DFT results

Task: estimate the r2SCAN result for BaHgGe (space group P63/mmc).
Answer: net magnetic moment 0.0 μB per atom

Q: What does r2SCAN give for LaCuSnH (space group P-3m1)?
A: The net magnetic moment is 0.0 μB per atom.

Q: What does PBEsol give for Sc₂TlC (space group R3m)?
A: The net magnetic moment is 0.0 μB per atom.

Task: estimate the r²SCAN+rVV10 result for ordered Mg₂.₅Cd₁.₅Ta₂O₉ (space group P3).
Answer: net magnetic moment 0.0 μB per atom

Q: What does HSE06 give for KBeP (space group P6₃/mmc)?
A: The net magnetic moment is 0.0 μB per atom.

Task: estimate the r²SCAN+rVV10 result for Cs₂LiCrCl₆ (space group Fm-3m).
Answer: net magnetic moment 0.0 μB per atom

Q: What does HSE06+D3 give for NaSrAs (space group Pnma)?
A: The net magnetic moment is 0.0 μB per atom.

Q: What does HSE06 give for SbB3O6 (space group C2)?
A: The net magnetic moment is 0.0 μB per atom.

Task: estimate the r2SCAN result for ScSBr (space group P42/mmc).
Answer: net magnetic moment 0.0 μB per atom

Task: estimate the r2SCAN result for InCrHf2Se6 (space group R-3) (remark: the magnetic order is undecided).
Answer: net magnetic moment 0.3 μB per atom

Task: estimate the r2SCAN result for Sc₃Be₈P₈ (space group P-3m1).
Answer: net magnetic moment 0.0 μB per atom

Task: estimate the r2SCAN result for KLiI2 (space group Pna21).
Answer: net magnetic moment 0.0 μB per atom